porous OSG (SiCOH) with CH3/Si = 2/3 (Si27C18O45H54 cell), one CO2 molecule, single-cell bottleneck, center-to-nearest-atom distance 2.64 Å in the pristine glass, closest approach 2.75 Å between C and H
functional: r2SCAN+rVV10
remark: the glass is a bond-switching model; one of the path's saddles is unconfirmed, so the barrier may be too low; a lower path may be missing
length of the hop over the barrier: 2.8 Å
largest net move of an atom of the glass in the hop over the barrier: 0.3 Å
barrier of that single hop from its shallower side (at coarser settings): 0.04 eV
barrier of that single hop from its deeper side (at coarser settings): 0.08 eV

organosilicate glass (SiCOH) with one methyl group to three Si (modelled as Si30C10O55H30), one NO molecule, at one cell's bottleneck, centred 1.45 Å from the nearest atom of the undisturbed glass, closest contact N to H 2.37 Å
functional: r2SCAN+rVV10
remark: the glass is a bond-switching model; the search can miss sites where the gas takes an electron or reacts
length of the hop over the barrier: 1.4 Å
largest net move of an atom of the glass in the hop over the barrier: 0.8 Å
barrier of that single hop from its shallower side (at coarser settings): 0.01 eV
barrier of that single hop from its deeper side (at coarser settings): 0.05 eV